- NaBH4 [P42/nmc]: vdW-DF2 isotropic shear modulus 10.1 GPa, isotropic Young's modulus 26.2 GPa, isotropic Poisson's ratio 0.293